A neutral missing cadmium atom in Cd<sub>2</sub>OTe (I-42d) (relative to the pure elements, supercell of 32 atoms) was studied in MACE-MPA-0 (machine-learned potential), where its E<sub>form</sub> equals 1.68 eV. A neutral missing hafnium atom (site 1 of 6) in Hf<sub>6</sub>TiC<sub>5</sub>N<sub>2</sub> (Cm) (relative to the pure elements, supercell of 42 atoms) was studied in DFT (PBEsol), where its E<sub>form</sub> equals 8.26 eV. A neutral Ni vacancy in YbNi2 (Fd-3m) (24-atom cell, Yb-rich) was studied in DFT (PBEsol) (remark: doubtful), where its E<sub>form</sub> equals 1.38 eV. Within SevenNet-l3i5 (machine-learned potential), neutral antisite gallium on the arsenic sublattice (next to 3 B) in ordered In<sub>0.5</sub>Ga<sub>0.5</sub>BAs<sub>2</sub> (P1) (relative to the pure elements, supercell of 32 atoms) is found to have an E<sub>form</sub> of 0.66 eV. Within vdW-DF, a neutral missing copper atom (site 1 of 2) in NiCu<sub>2</sub>Al (I-4m2) (relative to the pure elements, supercell of 32 atoms) (remark: doubtful: it includes the strain energy of another functional's geometry) is found to have an E<sub>form</sub> of 0.52 eV. Within PET-OMat-S (machine-learned potential), neutral antisite antimony on the phosphorus sublattice (site 1 of 2) in Ga<sub>7</sub>P<sub>2</sub>Sb<sub>5</sub> (Cm) (relative to the pure elements, supercell of 42 atoms) is found to have an E<sub>form</sub> of 0.08 eV. A neutral missing astatine atom in Ca<sub>2</sub>SbAt (R-3m) (relative to the pure elements, supercell of 28 atoms) was studied in r2SCAN meta-GGA, where its E<sub>form</sub> equals 3.83 eV. A neutral Sr vacancy in Sr2Pd4As3Sb (P-4m2) (30-atom cell, from the pure elements) was studied in DFT (PBEsol), where its E<sub>form</sub> equals 3.80 eV.